Relaxed structures from a DFT study of Cd on Al's site at the Sb core of the 30° Shockley partial in AlSb (F-43m)

They can include metastable forms and reference structures, such as a clean host or a free molecule. Learned potentials proposed many of the starting structures, and made any amorphous part.

The defect in the dipole's cell (Al287CdSb288, charge -1), relaxed in r2SCAN:
576
Lattice="23.3494 -21.4254 1.0394 22.1577 21.4254 -0.9375 0 0 17.4789" pbc="T T T"
Sb 13.611 10.261 -0.406
Al 16.154 11.137 -0.266
Al 31.293 11.141 -0.328
Sb 18.727 6.681 -0.213
Sb 26.307 6.668 -0.179
Al 21.254 7.561 -0.179
Al 28.822 7.554 -0.237
Sb 21.228 10.236 -0.192
Sb 28.789 10.225 -0.241
Al 23.752 11.122 -0.186
Sb 16.183 13.818 -0.237
Al 18.722 14.701 -0.157
Al 26.272 14.689 -0.179
Al 18.783 4.005 -0.142
Al 26.38 3.996 -0.118
Sb 23.753 13.798 -0.147
Sb 18.791 17.377 -0.065
Sb 26.299 17.364 -0.097
Al 16.569 0.435 0.023
Al 23.997 0.433 0.042
Al 21.33 18.283 -0.037
Sb 14.15 -0.515 0.084
Al 14.15 -3.16 0.286
Al 29.269 -3.114 0.253
Sb 31.91 -7.553 0.42
Sb 34.464 -3.905 0.415
Al 11.687 -6.857 0.504
Al 34.443 -6.609 0.521
Sb 11.716 -4.232 0.516
Sb 9.137 -7.632 0.645
Al 6.645 -3.145 0.778
Al 37.025 -3.062 0.909
Sb 6.672 -0.452 0.92
Al 4.233 0.487 1.034
Sb 44.898 -0.461 1.165
Al 42.4 0.447 1.231
Sb 4.607 3.143 1.316
Sb 37.193 -0.403 1.366
Al 7.183 4.003 1.395
Sb 7.239 6.688 1.492
Al 37.578 4.08 1.616
Sb 37.62 6.741 1.656
Al 9.79 7.557 1.697
Sb 12.41 3.184 1.78
Sb 35.071 3.26 1.809
Al 32.585 7.62 1.805
Sb 32.568 10.28 1.833
Al 12.342 11.177 1.757
Al 14.933 4.03 1.933
Sb 14.923 6.708 1.861
Sb 30.093 6.679 1.939
Sb 17.434 10.26 1.933
Sb 10.422 -0.678 2.02
Al 30.157 4.003 2.004
Sb 22.521 6.668 2.015
Al 17.452 7.584 1.957
Al 25.041 7.552 2.007
Sb 25.007 10.224 1.996
Al 19.966 11.136 1.991
Al 27.525 11.107 1.953
Sb 19.98 13.812 2.031
Sb 27.513 13.776 1.988
Al 22.507 14.701 2.049
Sb 32.741 -0.45 2.119
Sb 20.066 3.11 2.066
Sb 27.651 3.108 2.069
Al 22.587 3.994 2.08
Sb 22.561 17.376 2.142
Al 25.086 18.282 2.116
Sb 25.303 -0.459 2.22
Al 20.22 0.44 2.245
Al 27.812 0.436 2.181
Sb 17.714 -0.448 2.296
Cd 12.916 0.502 2.341
Sb 20.401 -18.298 2.395
Al 22.921 -17.392 2.357
Sb 22.993 -14.716 2.441
Al 22.989 -6.687 2.45
Sb 22.927 -4.015 2.377
Al 17.866 -3.118 2.409
Al 25.448 -3.129 2.381
Al 17.973 -13.807 2.506
Al 25.522 -13.825 2.45
Sb 17.978 -11.138 2.535
Sb 25.547 -11.147 2.482
Al 28.08 -10.259 2.528
Al 20.494 -10.248 2.485
Sb 20.47 -7.576 2.468
Sb 28.072 -7.581 2.5
Sb 15.367 -4.024 2.507
Sb 30.564 -4.006 2.479
Al 33.09 -3.073 2.531
Al 15.419 -6.695 2.554
Al 30.604 -6.683 2.58
Al 10.375 -3.268 2.613
Al 35.055 0.721 2.618
Sb 33.162 -11.17 2.686
Al 12.935 -10.284 2.677
Sb 12.921 -7.624 2.715
Sb 35.715 -7.55 2.738
Al 7.865 -6.767 2.844
Sb 7.873 -4.112 2.91
Al 38.265 -6.697 2.978
Al 8.16 0.425 2.983
Sb 38.324 -4.019 3.069
Al 40.887 -3.142 3.169
Sb 3.079 -0.461 3.236
Al 0.588 0.456 3.301
Sb 41.15 -0.473 3.397
Al 38.654 0.401 3.502
Sb 8.503 3.065 3.557
Sb 38.802 3.102 3.75
Al 11.079 3.935 3.912
Sb 11.062 6.64 3.924
Al 36.366 7.611 3.862
Al 33.868 4.18 4.005
Sb 33.828 6.818 3.997
Al 13.604 7.557 4.021
Sb 13.61 10.255 3.969
Al 31.308 11.139 4.039
Al 28.83 7.566 4.128
Sb 28.796 10.237 4.127
Al 16.149 11.14 4.107
Sb 16.172 13.824 4.139
Sb 16.233 3.102 4.158
Sb 31.425 3.108 4.176
Al 18.767 3.991 4.228
Al 26.381 3.997 4.247
Sb 18.719 6.671 4.156
Sb 26.316 6.671 4.188
Al 21.248 7.556 4.194
Sb 21.228 10.234 4.178
Al 23.753 11.123 4.185
Sb 23.764 13.801 4.222
Al 18.713 14.701 4.219
Al 26.286 14.695 4.19
Al 31.52 0.413 4.329
Sb 23.871 3.107 4.272
Sb 18.771 17.377 4.319
Sb 26.34 17.374 4.272
Al 21.308 18.281 4.339
Sb 21.535 -0.454 4.416
Sb 29.02 -0.458 4.411
Al 24.037 0.436 4.395
Sb 24.165 -18.291 4.536
Al 26.703 -17.387 4.549
Al 16.407 0.433 4.478
Al 19.146 -17.4 4.597
Sb 26.782 -14.71 4.639
Al 21.732 -13.824 4.634
Sb 24.258 -7.58 4.643
Sb 19.147 -4.019 4.587
Sb 26.73 -4.022 4.588
Al 21.656 -3.125 4.553
Al 29.254 -3.12 4.629
Sb 19.215 -14.722 4.674
Al 29.324 -13.825 4.706
Sb 21.75 -11.146 4.666
Sb 29.359 -11.14 4.727
Al 16.72 -10.255 4.731
Al 24.275 -10.256 4.663
Sb 16.697 -7.588 4.721
Al 19.207 -6.69 4.655
Al 26.786 -6.696 4.67
Al 14.116 -3.159 4.718
Sb 13.935 -0.525 4.693
Sb 14.214 -11.16 4.829
Al 31.898 -10.244 4.846
Sb 31.915 -7.55 4.789
Sb 34.483 -3.902 4.779
Al 11.625 -6.686 4.881
Al 34.45 -6.608 4.888
Sb 11.59 -3.995 4.884
Sb 9.13 -7.621 5.013
Al 6.71 -3.16 5.138
Sb 6.971 -0.477 5.239
Al 35.116 0.72 5.233
Al 37.066 -3.096 5.258
Al 4.449 0.452 5.376
Sb 44.818 -0.462 5.561
Al 42.322 0.449 5.638
Sb 37.43 -0.471 5.714
Sb 4.641 3.126 5.676
Al 7.203 3.997 5.73
Sb 7.248 6.684 5.85
Al 37.605 4.082 5.955
Sb 37.629 6.743 6.025
Sb 35.116 3.236 6.133
Al 9.79 7.567 6.066
Al 12.342 11.18 6.127
Sb 12.396 3.032 6.197
Sb 14.893 6.659 6.234
Al 32.578 7.629 6.209
Sb 32.565 10.285 6.217
Al 14.937 3.969 6.318
Al 30.145 4.008 6.341
Sb 30.086 6.683 6.308
Al 17.431 7.553 6.324
Sb 17.423 10.235 6.299
Al 27.53 11.11 6.324
Sb 20.077 3.112 6.429
Sb 27.642 3.109 6.439
Al 22.596 3.997 6.447
Sb 22.527 6.671 6.383
Al 25.047 7.554 6.373
Sb 25.011 10.227 6.365
Al 19.958 11.122 6.359
Sb 19.979 13.8 6.396
Sb 27.517 13.78 6.364
Al 22.508 14.695 6.414
Sb 32.962 -0.389 6.472
Sb 22.567 17.372 6.5
Al 25.092 18.285 6.472
Sb 17.791 -0.459 6.611
Sb 25.271 -0.462 6.61
Al 20.278 0.443 6.589
Al 27.769 0.437 6.581
Al 22.909 -17.391 6.731
Sb 20.384 -18.298 6.769
Sb 22.987 -14.715 6.811
Al 25.515 -13.816 6.821
Sb 20.469 -7.576 6.843
Al 22.988 -6.69 6.823
Sb 22.925 -4.017 6.752
Sb 30.589 -3.984 6.843
Al 17.883 -3.131 6.768
Al 25.444 -3.131 6.754
Al 12.699 0.419 6.849
Al 17.979 -13.804 6.873
Sb 17.979 -11.135 6.908
Sb 25.548 -11.139 6.85
Al 28.082 -10.251 6.9
Al 20.495 -10.248 6.857
Sb 28.082 -7.571 6.868
Al 15.436 -6.732 6.922
Al 30.616 -6.667 6.947
Sb 15.395 -4.071 6.87
Al 33.121 -3.038 6.888
Al 12.935 -10.291 7.013
Sb 12.925 -7.632 7.008
Sb 33.162 -11.164 7.059
Sb 35.71 -7.548 7.112
Al 7.871 -6.765 7.222
Al 10.385 -3.28 7.192
Sb 7.87 -4.105 7.315
Al 38.257 -6.693 7.361
Sb 38.305 -4.012 7.467
Sb 3.122 -0.455 7.528
Al 40.865 -3.132 7.552
Al 0.626 0.458 7.616
Al 8.014 0.478 7.552
Sb 10.385 -0.663 7.824
Sb 41.055 -0.456 7.82
Sb 8.465 3.111 7.946
Al 38.551 0.476 7.963
Sb 38.785 3.149 8.135
Al 36.363 7.616 8.228
Al 11.064 3.92 8.306
Al 33.866 4.058 8.348
Sb 11.063 6.625 8.282
Sb 13.609 10.25 8.336
Sb 33.853 6.728 8.355
Al 13.602 7.552 8.392
Al 31.295 11.141 8.412
Sb 16.273 3.108 8.537
Sb 31.39 3.136 8.533
Sb 18.726 6.681 8.524
Al 28.824 7.555 8.502
Sb 21.228 10.236 8.548
Sb 28.79 10.227 8.499
Al 16.151 11.13 8.474
Sb 16.181 13.813 8.504
Al 31.607 0.474 8.614
Sb 23.869 3.106 8.645
Al 18.795 4.006 8.596
Al 26.382 3.997 8.62
Sb 26.309 6.67 8.561
Al 21.255 7.561 8.561
Al 23.753 11.122 8.554
Sb 23.755 13.798 8.593
Al 18.72 14.697 8.583
Al 26.275 14.689 8.561
Sb 26.302 17.364 8.644
Sb 29.1 -0.447 8.743
Sb 18.79 17.374 8.675
Al 21.328 18.282 8.703
Sb 21.505 -0.455 8.808
Al 24.01 0.434 8.784
Al 16.582 0.45 8.794
Sb 24.175 -18.291 8.896
Al 26.714 -17.39 8.904
Al 21.651 -3.126 8.927
Sb 14.13 -0.493 8.924
Al 19.146 -17.396 8.975
Sb 19.214 -14.719 9.045
Sb 26.784 -14.712 8.999
Al 21.732 -13.823 9.006
Sb 21.755 -11.146 9.036
Al 24.278 -10.254 9.033
Sb 24.267 -7.578 9.011
Al 19.199 -6.692 9.029
Al 26.794 -6.689 9.037
Sb 19.14 -4.019 8.965
Sb 26.742 -4.014 8.954
Al 29.269 -3.113 8.991
Al 29.327 -13.836 9.068
Sb 29.359 -11.149 9.094
Al 16.712 -10.266 9.107
Sb 16.689 -7.599 9.106
Al 14.151 -3.175 9.054
Sb 14.192 -11.141 9.199
Al 31.895 -10.246 9.218
Sb 31.908 -7.552 9.161
Al 11.69 -6.866 9.244
Sb 34.463 -3.905 9.154
Al 34.442 -6.609 9.262
Sb 11.716 -4.238 9.253
Sb 9.138 -7.63 9.384
Al 6.649 -3.15 9.513
Al 37.024 -3.063 9.649
Sb 6.702 -0.457 9.669
Al 4.253 0.484 9.781
Sb 44.897 -0.463 9.904
Al 42.399 0.447 9.971
Sb 37.191 -0.403 10.104
Sb 4.611 3.142 10.056
Al 7.183 4.008 10.128
Sb 7.238 6.69 10.23
Al 37.578 4.079 10.355
Sb 37.62 6.739 10.396
Al 9.791 7.547 10.435
Sb 35.071 3.259 10.549
Al 32.586 7.62 10.545
Al 12.342 11.173 10.497
Sb 12.436 3.071 10.559
Sb 14.907 6.679 10.603
Sb 32.569 10.28 10.572
Sb 10.441 -0.671 10.747
Al 14.966 3.998 10.687
Al 30.158 4.004 10.743
Sb 30.094 6.68 10.678
Al 17.443 7.564 10.696
Al 25.045 7.556 10.746
Sb 17.427 10.244 10.673
Sb 25.012 10.23 10.735
Al 19.96 11.128 10.73
Al 27.531 11.115 10.693
Sb 27.523 13.786 10.728
Sb 20.074 3.112 10.805
Sb 27.653 3.11 10.808
Al 22.595 3.997 10.819
Sb 22.524 6.671 10.755
Sb 19.977 13.805 10.77
Al 22.505 14.697 10.789
Sb 32.74 -0.449 10.859
Al 27.82 0.438 10.92
Sb 22.56 17.374 10.881
Al 25.085 18.281 10.857
Sb 17.739 -0.452 11.04
Sb 25.315 -0.459 10.96
Al 12.827 0.446 11.019
Al 20.243 0.443 10.988
Sb 20.4 -18.299 11.134
Al 22.92 -17.392 11.096
Sb 22.935 -4.018 11.117
Al 17.881 -3.125 11.149
Al 25.454 -3.129 11.121
Sb 22.991 -14.716 11.18
Al 17.975 -13.814 11.246
Al 25.519 -13.824 11.189
Sb 25.545 -11.146 11.221
Al 20.497 -10.253 11.224
Sb 20.476 -7.581 11.207
Sb 28.071 -7.58 11.239
Al 22.994 -6.69 11.189
Sb 30.562 -4.003 11.218
Sb 17.983 -11.148 11.275
Al 28.077 -10.258 11.267
Al 15.426 -6.712 11.297
Al 30.601 -6.679 11.319
Sb 15.382 -4.039 11.253
Al 33.09 -3.072 11.27
Sb 33.163 -11.177 11.425
Al 12.938 -10.289 11.417
Al 10.407 -3.285 11.368
Al 35.054 0.721 11.358
Sb 12.924 -7.628 11.455
Sb 35.713 -7.553 11.478
Al 7.877 -6.754 11.584
Sb 7.888 -4.091 11.65
Al 38.263 -6.7 11.717
Al 8.163 0.455 11.743
Sb 38.323 -4.02 11.808
Al 40.885 -3.143 11.908
Sb 3.079 -0.461 11.973
Al 0.587 0.457 12.037
Sb 41.147 -0.474 12.135
Al 38.651 0.401 12.24
Sb 8.502 3.084 12.3
Sb 38.801 3.101 12.49
Al 36.367 7.609 12.601
Al 11.085 3.907 12.685
Al 33.868 4.18 12.745
Sb 11.071 6.617 12.651
Sb 33.828 6.818 12.736
Sb 13.609 10.249 12.707
Al 13.607 7.551 12.766
Al 16.149 11.136 12.846
Al 31.31 11.141 12.778
Sb 16.251 3.108 12.916
Sb 31.425 3.108 12.916
Sb 18.72 6.672 12.897
Sb 26.318 6.673 12.927
Al 21.25 7.558 12.933
Al 28.832 7.568 12.868
Sb 21.229 10.235 12.917
Sb 28.798 10.24 12.867
Al 23.754 11.125 12.924
Sb 16.171 13.821 12.877
Al 26.289 14.698 12.93
Sb 23.875 3.109 13.013
Al 18.786 3.995 12.973
Al 26.385 3.999 12.987
Sb 23.766 13.803 12.961
Al 18.712 14.699 12.957
Sb 26.343 17.377 13.011
Al 24.051 0.439 13.133
Al 31.522 0.413 13.07
Sb 18.77 17.376 13.057
Al 21.306 18.28 13.077
Sb 21.554 -0.456 13.152
Sb 29.022 -0.457 13.153
Al 16.405 0.442 13.191
Sb 24.164 -18.29 13.275
Al 19.145 -17.402 13.337
Al 26.703 -17.387 13.289
Sb 19.156 -4.024 13.328
Sb 26.732 -4.022 13.33
Al 21.664 -3.127 13.292
Sb 13.873 -0.469 13.317
Sb 19.215 -14.724 13.415
Sb 26.78 -14.709 13.377
Al 21.732 -13.824 13.374
Al 29.32 -13.823 13.444
Sb 21.751 -11.147 13.407
Al 24.275 -10.256 13.403
Sb 24.26 -7.581 13.384
Al 19.213 -6.695 13.393
Al 26.787 -6.696 13.411
Al 14.104 -3.14 13.426
Al 29.255 -3.118 13.37
Sb 29.357 -11.138 13.464
Al 16.724 -10.266 13.469
Sb 16.706 -7.601 13.458
Sb 31.913 -7.546 13.525
Sb 34.482 -3.901 13.518
Sb 14.215 -11.162 13.569
Al 31.896 -10.24 13.579
Al 11.63 -6.693 13.623
Al 34.449 -6.607 13.626
Sb 11.594 -3.999 13.642
Sb 9.132 -7.617 13.755
Al 6.713 -3.153 13.883
Al 37.066 -3.096 13.997
Sb 6.972 -0.469 13.984
Al 35.116 0.721 13.973
Al 4.445 0.455 14.112
Sb 44.813 -0.462 14.295
Al 42.318 0.449 14.375
Sb 4.638 3.129 14.415
Sb 37.43 -0.47 14.454
Al 7.198 4.003 14.485
Sb 7.247 6.69 14.586
Al 37.605 4.082 14.695
Sb 37.629 6.743 14.766
Al 9.79 7.573 14.788
Sb 35.116 3.236 14.873
Al 32.578 7.629 14.948
Al 12.342 11.183 14.864
Sb 12.391 3.042 14.959
Sb 14.894 6.66 14.979
Sb 30.087 6.684 15.048
Sb 17.424 10.236 15.039
Sb 32.565 10.286 14.956
Al 14.937 3.971 15.073
Al 30.146 4.009 15.081
Sb 22.528 6.671 15.122
Al 17.432 7.554 15.067
Al 25.047 7.555 15.112
Sb 25.011 10.227 15.104
Al 19.958 11.122 15.099
Al 27.529 11.11 15.063
Sb 19.979 13.8 15.135
Sb 27.516 13.78 15.104
Sb 32.962 -0.389 15.213
Sb 20.08 3.114 15.174
Sb 27.642 3.109 15.179
Al 22.599 3.998 15.188
Al 22.507 14.696 15.153
Sb 22.566 17.373 15.238
Al 25.09 18.286 15.211
Sb 17.79 -0.458 15.322
Al 20.277 0.444 15.307
Al 27.77 0.437 15.323
Sb 25.272 -0.461 15.353
Sb 20.383 -18.298 15.509
Al 22.907 -17.39 15.47
Sb 22.925 -4.017 15.495
Al 17.879 -3.129 15.498
Al 25.444 -3.131 15.495
Sb 22.987 -14.714 15.552
Al 17.979 -13.805 15.614
Al 25.515 -13.816 15.561
Sb 25.548 -11.138 15.591
Al 28.082 -10.251 15.64
Al 20.495 -10.248 15.598
Sb 20.469 -7.576 15.586
Sb 28.082 -7.57 15.609
Al 15.435 -6.726 15.641
Al 22.988 -6.69 15.564
Sb 15.388 -4.063 15.58
Sb 30.589 -3.984 15.583
Al 33.122 -3.038 15.628
Al 12.669 0.414 15.567
Sb 17.98 -11.136 15.651
Al 30.616 -6.667 15.686
Sb 33.162 -11.159 15.785
Al 12.936 -10.291 15.752
Sb 12.927 -7.633 15.75
Sb 35.71 -7.546 15.849
Al 10.376 -3.269 15.945
Al 7.869 -6.763 15.964
Al 38.258 -6.692 16.099
Sb 7.866 -4.105 16.058
Sb 38.305 -4.011 16.206
Al 40.865 -3.132 16.291
Sb 3.111 -0.453 16.259
Al 0.618 0.459 16.349
Al 8.011 0.484 16.3
Sb 10.366 -0.666 16.58
Sb 41.056 -0.455 16.56
Al 38.551 0.476 16.702
Sb 8.467 3.12 16.688
Sb 38.785 3.149 16.875
Sb 11.055 6.667 17.004
Al 36.362 7.617 16.968
Al 11.057 3.975 17.054
Al 33.866 4.059 17.088
Sb 33.853 6.729 17.094
Al 13.603 7.567 17.133
Sb 16.265 3.103 17.285
Sb 31.39 3.136 17.273
Al 31.606 0.474 17.355
Sb 23.867 3.105 17.387
Sb 21.488 -0.452 17.542
Sb 29.099 -0.448 17.485
Sb 24.173 -18.29 17.635
Al 26.712 -17.389 17.645
Al 19.146 -17.395 17.715
Sb 26.785 -14.711 17.738
Al 21.732 -13.822 17.746
Sb 19.129 -4.013 17.702
Sb 26.741 -4.014 17.696
Al 21.641 -3.123 17.664
Sb 19.214 -14.717 17.787
Al 29.33 -13.836 17.81
Sb 21.755 -11.145 17.777
Sb 29.36 -11.149 17.833
Al 16.709 -10.255 17.843
Al 24.279 -10.253 17.774
Sb 16.681 -7.585 17.838
Sb 24.266 -7.578 17.753
Al 19.193 -6.686 17.767
Al 26.793 -6.69 17.778
Sb 14.191 -11.139 17.939
Al 31.898 -10.249 17.952
